ZnCd4HgS6 (Pm) was studied in WC (remark: doubtful: it includes the strain energy of another functional's geometry), where its energy of mixing from Cd5HgS6 and Zn5HgS6 in the Pm structure equals 6.626 meV/atom.